(0 1 0)-oriented monoclinic HfO2 surface (P21/c), t_film = 10.4 Å by GGA-PBE → surface formation energy 2.46 J/m^2
(11-20)-oriented AlN surface, t_film = 9.4 Å by PBE+D3 (remark: doubtful: it includes the strain energy of another functional's geometry) → surface formation energy 2.73 J/m^2
(11-20)-oriented CuPt-ordered InAs0.5Sb0.5 surface, t_film = 4.5 Å by r²SCAN (remark: doubtful: it includes the strain energy of another functional's geometry) → surface formation energy 0.39 J/m^2
Cu3Ni (Pm-3m), (111) surface, 8.2 Å film by WC (remark: doubtful: it includes the strain energy of another functional's geometry) → surface formation energy 1.76 J/m^2
(0 0 1)-oriented monoclinic RuCoSi2 surface (P21), t_film = 4.6 Å by PET-OMat-S (machine-learned potential) → surface formation energy 1.95 J/m^2
TaMo2 (Fmmm), (100) surface, 9.5 Å film by optB86b-vdW (remark: doubtful: it includes the strain energy of another functional's geometry) → surface formation energy 3.70 J/m^2
(11-20)-oriented trigonal ordered CuIn0.5Ga0.5O2 surface (P-3m1), t_film = 8.0 Å by GGA-PBE → surface formation energy 0.70 J/m^2
TaNbC2 (P-6m2), (11-20) surface, 4.5 Å film by GGA-PBEsol → surface formation energy 2.83 J/m^2
(1 0 0)-oriented tetragonal CaZn2Ge2 surface (P4/nmm), t_film = 6.3 Å by DFT-LDA (remark: doubtful: it includes the strain energy of another functional's geometry) → surface formation energy 0.97 J/m^2
(1 1 0)-oriented tetragonal NbP surface (I41md), t_film = 3.5 Å by PET-MAD-S 1.6 (machine-learned potential) → surface formation energy 2.19 J/m^2
(1 1 0)-oriented cubic CdO surface (Fm-3m), t_film = 10.1 Å by GGA-PBEsol (remark: doubtful: it includes the strain energy of another functional's geometry) → surface formation energy 1.34 J/m^2; vs experimental value: CdO (Fm-3m): mean surface energy 0.5 J/m² (rough surface enthalpy from heat of dissolution of powder, heat of solution calorimetry)
Ga2AlAs3 (P3m1), (11-20) surface, 4.0 Å film by PBE+D3 (remark: doubtful: it includes the strain energy of another functional's geometry) → surface formation energy 0.66 J/m^2
(11-20)-oriented trigonal Si2CGe surface (P3m1), t_film = 3.4 Å by PET-OMAD-S (machine-learned potential) → surface formation energy 0.60 J/m^2
(1 0 0)-oriented tetragonal HfVO4 surface (P-421m), t_film = 4.7 Å by MACE-MPA-0 (machine-learned potential) → surface formation energy 0.84 J/m^2
(1 1 0)-oriented tetragonal Zr5Te4 surface (I4/m), t_film = 7.6 Å by r²SCAN → surface formation energy 0.48 J/m^2
(0001)-oriented 2H-Au surface, t_film = 21.9 Å by PET-MAD-S 1.6 (machine-learned potential) → surface formation energy 0.73 J/m^2; vs experimental value: Au (fcc, Fm-3m): mean surface energy 1.4 J/m²
hcp Ru (P63/mmc), (0001) surface, 6.4 Å film by PET-MAD-S 1.6 (machine-learned potential) → surface formation energy 2.83 J/m^2
FeB4 (Pnnm), (010) surface, 10.5 Å film by DFT-LDA (remark: doubtful: it includes the strain energy of another functional's geometry) → surface formation energy 4.09 J/m^2
Ga5AlP6 (Cm), (010) surface, 17.3 Å film by GGA-PBE (remark: doubtful: it includes the strain energy of another functional's geometry) → surface formation energy 0.74 J/m^2
(0 0 1)-oriented monoclinic NiCu4 surface (C2/m), t_film = 5.4 Å by MEAM (force field) → surface formation energy 1.42 J/m^2
(11-20)-oriented 2H-LiNbS2 surface (P63/mmc), t_film = 8.4 Å by GGA-PBE → surface formation energy 1.49 J/m^2
(0 1 0)-oriented orthorhombic ordered W0.5Mo0.5Ge0.5Si1.5 surface (Amm2), t_film = 9.2 Å by GGA-PBE → surface formation energy 2.04 J/m^2
(1 1 0)-oriented tetragonal CoNiAl2 surface (P4/mmm), t_film = 6.0 Å by MEAM (force field) → surface formation energy 1.49 J/m^2
(0 1 0)-oriented orthorhombic TiNiAl4 surface (Amm2), t_film = 5.9 Å by PET-OMat-S (machine-learned potential) → surface formation energy 1.48 J/m^2
(1 0 0)-oriented eta2-AlCu surface, t_film = 6.0 Å by r²SCAN (remark: doubtful: it includes the strain energy of another functional's geometry) → surface formation energy 1.53 J/m^2
(0 1 0)-oriented orthorhombic ordered Ga0.5Al0.5Sb surface (Pmc21), t_film = 15.0 Å by SevenNet-l3i5 (machine-learned potential) → surface formation energy 0.45 J/m^2
(0 0 1)-oriented orthorhombic PdSn4 surface (Ccce), t_film = 9.8 Å by PET-OMat-S (machine-learned potential) → surface formation energy 0.56 J/m^2
(0 0 1)-oriented monoclinic AgAl3 surface (C2/m), t_film = 9.6 Å by PET-OMat-S (machine-learned potential) → surface formation energy 0.79 J/m^2
(1 1 0)-oriented tetragonal Fe3Co2Al surface (P4/mmm), t_film = 7.9 Å by MACE-MPA-0 (machine-learned potential) → surface formation energy 2.09 J/m^2
(11-20)-oriented trigonal ordered Cd0.5Zn0.5Se surface (P3m1), t_film = 8.3 Å by PW91 (remark: doubtful: it includes the strain energy of another functional's geometry) → surface formation energy 0.21 J/m^2
(0 1 0)-oriented monoclinic ordered Hf0.5Zr0.5N surface (C2/m), t_film = 7.9 Å by SevenNet-l3i5 (machine-learned potential) → surface formation energy 1.96 J/m^2
(1 1 1)-oriented cubic W3Ni surface (Pm-3m), t_film = 6.7 Å by optB88-vdW (remark: doubtful: it includes the strain energy of another functional's geometry) → surface formation energy 2.93 J/m^2